DFT results

| Formula | System | Functional | Remark | Result |
|---|---|---|---|---|
| interstitial Fe atom in organosilicate glass (SiCOH) with a single methyl group per Si | EF halfway between the valence and conduction band edges | DD-PBE0 on r2SCAN geometries | not checked against measurements; the glass is a bond-switching model; a higher charge may be more stable | most stable charge state 1 e |
| polar orthorhombic (Pca21) ZrO₂ with Sr on 3.12% of the cation sites and Nb on 6.25% of the cation sites | at zero stress, one Zr₂₉Nb₂SrO₆₄ SQS realization, spatially uniform switching, roles of polar and spacer layers exchanged | r2SCAN+rVV10 | - | mean travel of the anions relative to the cations 0.575 Å; effective charge of an anion over its travel -1.98 e |